Simulation summary

| Crystal | System | Theory | Remark | Bond length F-Si (to the adsorbate) [Å] |
|---|---|---|---|---|
| F-terminated Si(100)-(2×1) (one F per dimer atom) | surface F atom (bonded to Si of the adsorbate; 0.5 Å above the adsorbate-free surface's top heavy atom) beside reacted SiHMe3 (split into C3H9FSi (with F from the slab, with no bond to the surface) and H (on Si)), adsorption density 0.85 nm⁻² | r2SCAN+rVV10 | other products may be lower | 1.64 |